Computed values

| crystal | space group | system | method | remark | result |
|---|---|---|---|---|---|
| tetragonal Br2 Cl4 Cs2 Sn1 | No. 139 | - | PET-MAD-S 1.6 (machine-learned potential) | - | formation energy -1.73 eV per atom |
| V2FeGa | Ama2 | (110) surface, 3.7 Å film | hybrid DFT (HSE06) | - | work function 4.30 eV |
| tetragonal In5 S8 | No. 119 | - | DFT-PBEsol | - | density of states within about 0.4 eV of the Fermi level 0.698 states/eV per atom |
| double perovskite strontium aluminum tantalate | - | In-for-Sr substitution (InSr), 1 in 8 | evGW@r2SCAN | - | calculated widest gap near the Fermi level 2.708 eV; calculated gap between filled and empty levels 2.016 eV |
| hexagonal Ag2 Pd3 Y3 (10-11) surface | No. 193 | 11.0 Å film | DFT-PBEsol | - | work function 3.59 eV |
| B4PAsSb2 | I-42m | - | hybrid DFT (HSE06) | - | calculated widest gap near the Fermi level 1.347 eV; calculated gap between filled and empty levels 1.347 eV |
| Mg2Cd2SeTe3 | R3m | Hg substituting for Cd (next to 4 Te), 1 in 8 | DFT (LDA) | doubtful: it includes the strain energy of another functional's geometry | substitution energy 0.43 eV |
| tetragonal Ba1 Ge3 Mg4 | No. 123 | neutral vacancy on the Ge sublattice (VGe) (8-fold site), 32-atom cell, from the pure elements | DFT (r2SCAN) | - | formation energy 2.61 eV |